DFT results

1. HfGe<sub>2</sub>SiO<sub>8</sub> (space group Pmmm), uniaxial strain ε = +1.5% along [001]: SevenNet-0 (machine-learned potential) strain energy 2.866 meV atom⁻¹, applied uniaxial stress (σ > 0 for tension) 5.965 GPa
2. α-Zn<sub>3</sub>P<sub>2</sub>, biaxially strained by +1.5% in the (100) plane: GGA-PBEsol strain energy 3.529 meV atom⁻¹, direction-averaged in-plane stress σ<sub>ip</sub> (positive for tension) 2.193 GPa
3. 8H-SiC, under uniaxial strain of +1.6% in the [1-100] direction, other dimensions fixed: PET-MAD-S 1.6+D3(BJ) (machine-learned potential) strain energy 3.791 meV atom⁻¹, applied uniaxial stress (σ > 0 for tension) 7.244 GPa
4. In4GaP2As3 (space group Imm2), +3% biaxial strain in the (100) plane: GGA-PBE strain energy 16.38 meV atom⁻¹, direction-averaged in-plane stress σ<sub>ip</sub> (positive for tension) 3.138 GPa